{"compound": "ZrTiSe4", "space_group": "I-4m2", "method": "r²SCAN", "N(E) within ~0.2 eV of EF [states/eV per atom]": 0.159}
{"compound": "GaS", "space_group": "Fm-3m", "system": "at the lattice parameters of GaSe", "method": "optB88-vdW", "N(E) within ~0.2 eV of EF [states/eV per atom]": 0.549}
{"compound": "SrLaFeTiO6", "space_group": "F-43m", "system": "at the lattice parameters of BaLaFeTiO6", "method": "PBEsol", "N(E) within ~0.2 eV of EF [states/eV per atom]": 0.407, "spin polarisation in the vicinity of the Fermi level [%]": -99.90, "maximum local spin moment [μB]": 0.941}
{"compound": "TaPt3", "space_group": "Pmmn", "system": "-1% biaxial strain in the (001) plane", "method": "r²SCAN", "N(E) within ~0.2 eV of EF [states/eV per atom]": 0.511, "strain energy per atom [meV/atom]": 4.707, "direction-averaged in-plane stress σip (positive for tension) [GPa]": -4.843}
{"compound": "Hf2ZrTiN4", "space_group": "Cm", "system": "-3% biaxial strain in the (001) plane", "method": "LDA", "N(E) within ~0.2 eV of EF [states/eV per atom]": 0.316, "strain energy per atom [meV/atom]": 38.68, "direction-averaged in-plane stress σip (positive for tension) [GPa]": -19.78}
{"compound": "MnFeCo3Ni3", "space_group": "P4mm", "method": "WC", "N(E) within ~0.2 eV of EF [states/eV per atom]": 1.006, "spin polarisation in the vicinity of the Fermi level [%]": -40.21, "maximum local spin moment [μB]": 3.035}
{"compound": "Pt4GeSi3", "space_group": "Pm", "system": "(100) in-plane biaxial strain of +1.2%", "method": "PBE", "N(E) within ~0.2 eV of EF [states/eV per atom]": 0.261, "strain energy per atom [meV/atom]": 3.471, "direction-averaged in-plane stress σip (positive for tension) [GPa]": 2.879}
{"compound": "WTe2", "system": "2D sheet, uniaxial strain εyy = +4%, y in-plane and ⊥ shortest lattice vector", "method": "PBEsol", "N(E) within ~0.2 eV of EF [states/eV per atom]": 0.236}
{"compound": "WGeSi", "space_group": "I4mm", "system": "(001) in-plane biaxial strain of -1.5%", "method": "PBE", "N(E) within ~0.2 eV of EF [states/eV per atom]": 0.186, "avg. Fermi velocity vF [10⁵ m/s]": 4.873, "strain energy per atom [meV/atom]": 9.646, "direction-averaged in-plane stress σip (positive for tension) [GPa]": -7.183}
{"compound": "Ru2NiAgAl4", "space_group": "R-3m", "method": "LDA", "N(E) within ~0.2 eV of EF [states/eV per atom]": 0.489}
{"compound": "Pt2Ge", "space_group": "P6_3/mmc", "method": "PW91", "N(E) within ~0.2 eV of EF [states/eV per atom]": 0.534}
{"compound": "AuAgSn3", "space_group": "C2", "system": "under uniaxial strain of +3% in the [100] direction", "method": "r²SCAN", "N(E) within ~0.2 eV of EF [states/eV per atom]": 0.383, "σ (uniaxial, tension positive) [GPa]": 0.584}
{"compound": "Si2VMo2N5", "space_group": "R3m", "system": "+1.5% axial strain along [0001] at fixed cross-section", "method": "LDA", "N(E) within ~0.2 eV of EF [states/eV per atom]": 0.428}
{"compound": "VPtSSe3", "space_group": "P3m1", "method": "RPBE", "N(E) within ~0.2 eV of EF [states/eV per atom]": 0.462, "spin polarisation in the vicinity of the Fermi level [%]": 76.18, "maximum local spin moment [μB]": 1.425}
{"compound": "ScBiFe2O6", "space_group": "R3", "method": "RPBE", "N(E) within ~0.2 eV of EF [states/eV per atom]": 0.504, "spin polarisation in the vicinity of the Fermi level [%]": -99.97, "maximum local spin moment [μB]": 3.615}
{"compound": "MnMoAs2Cl2", "space_group": "Cm", "system": "(001) in-plane biaxial strain of +1.6%", "method": "rev-vdW-DF2", "N(E) within ~0.2 eV of EF [states/eV per atom]": 0.536, "spin polarisation in the vicinity of the Fermi level [%]": -10.72, "maximum local spin moment [μB]": 2.412, "strain energy per atom [meV/atom]": 3.045, "direction-averaged in-plane stress σip (positive for tension) [GPa]": 1.571}
{"compound": "CuPt-ordered Ga2AsSb", "space_group": "R3m", "system": "under uniaxial strain of -1% in the [0001] direction", "method": "PBEsol+D3", "N(E) within ~0.2 eV of EF [states/eV per atom]": 0.025}
{"compound": "LaPd2In", "space_group": "P6_3/mmc", "method": "MS2", "remark": "doubtful: the average over energy may be far from the value at the Fermi level itself, and can even change the other way", "N(E) within ~0.2 eV of EF [states/eV per atom]": 0.522}
{"compound": "TaNbRu6", "space_group": "P4/mmm", "method": "LAK", "N(E) within ~0.2 eV of EF [states/eV per atom]": 1.011}
{"compound": "cubic TiH2", "method": "r²SCAN", "N(E) within ~0.2 eV of EF [states/eV per atom]": 0.550, "avg. Fermi velocity vF [10⁵ m/s]": 1.984}
{"compound": "InNaO", "space_group": "P4/mmm", "system": "under biaxial strain of +1.5% in the (001) plane, other dimensions fixed", "method": "PBE", "N(E) within ~0.2 eV of EF [states/eV per atom]": 0.220, "avg. Fermi velocity vF [10⁵ m/s]": 5.168, "strain energy per atom [meV/atom]": 1.398, "direction-averaged in-plane stress σip (positive for tension) [GPa]": 1.105}
{"compound": "AuIn2Sn2", "space_group": "Aea2", "method": "PBEsol", "remark": "doubtful", "N(E) within ~0.2 eV of EF [states/eV per atom]": 0.419}
{"compound": "beta-MoB", "system": "at a pressure of 10 GPa", "method": "rSCAN", "N(E) within ~0.2 eV of EF [states/eV per atom]": 0.405, "avg. Fermi velocity vF [10⁵ m/s]": 6.261}
{"compound": "fcc Ca", "system": "at a pressure of 8 GPa", "method": "vdW-DF-cx", "remark": "doubtful", "N(E) within ~0.2 eV of EF [states/eV per atom]": 0.720}
{"compound": "Fe3Rh", "space_group": "R-3m", "method": "LDA", "N(E) within ~0.2 eV of EF [states/eV per atom]": 1.089, "avg. Fermi velocity vF [10⁵ m/s]": 3.405, "spin polarisation in the vicinity of the Fermi level [%]": -3.89, "maximum local spin moment [μB]": 2.410}
{"compound": "NiAs-type MoN", "space_group": "P6_3/mmc", "system": "under uniaxial strain of -0.75% in the [1-100] direction", "method": "r²SCAN", "N(E) within ~0.2 eV of EF [states/eV per atom]": 0.443, "avg. Fermi velocity vF [10⁵ m/s]": 7.299}
{"compound": "L12 VPt3", "method": "r²SCAN", "N(E) within ~0.2 eV of EF [states/eV per atom]": 0.937, "spin polarisation in the vicinity of the Fermi level [%]": 63.33, "maximum local spin moment [μB]": 1.685, "experiment": "VPt3 (phase not stated): ordered moment 1 μB (for V, 1.7 K, atomically ordered)"}
{"compound": "VS2", "system": "2D sheet, -2.4% equibiaxial in-plane strain", "method": "PBEsol", "remark": "doubtful", "N(E) within ~0.2 eV of EF [states/eV per atom]": 0.748, "maximum local spin moment [μB]": 0.008, "strain energy per atom [meV/atom]": 13.01}
{"compound": "Cd4Se3S", "space_group": "Pm-3m", "system": "(001) in-plane biaxial strain of +1%", "method": "LDA", "remark": "doubtful", "N(E) within ~0.2 eV of EF [states/eV per atom]": 0.193}
{"compound": "Zr3Ga2", "space_group": "P4/mbm", "method": "PBE", "N(E) within ~0.2 eV of EF [states/eV per atom]": 1.043}
{"compound": "HfNbO4", "space_group": "P-4m2", "system": "(001) in-plane biaxial strain of -1%", "method": "PBE", "remark": "doubtful: the average over energy may be far from the value at the Fermi level itself, and can even change the other way", "N(E) within ~0.2 eV of EF [states/eV per atom]": 0.671}
{"compound": "face-centered cubic Ti", "method": "PBE", "N(E) within ~0.2 eV of EF [states/eV per atom]": 1.641, "avg. Fermi velocity vF [10⁵ m/s]": 3.558}